Bi2PtNiSc2 in Pm; r²SCAN; distance between the nearest nickel and bismuth atoms 2.67 Å; distance between the nearest scandium and nickel atoms 2.70 Å; distance between the nearest scandium and platinum atoms 2.74 Å; distance between the nearest platinum and bismuth atoms 2.77 Å